Compound & Symmetry & Functional & Result \\
\hline
La$_2$O$_9$Si$_3$ & P6$_3$/m & r2SCAN0 & calculated energy band gap 7.2 eV \\
Cu$_3$LaY & Cmcm & DFT-r2SCAN & average volume per atom 21 Å³/atom \\